| compound | symmetry | method | directionally averaged hole effective mass (harmonic mean) [m_0] | mixing energy relative to TiCoSb and TiIrSb in the F-43m structure [meV per atom] |
|---|---|---|---|---|
| Ti4CoIr3Sb4 | #215 | PBEsol | 0.620 | 12.29 |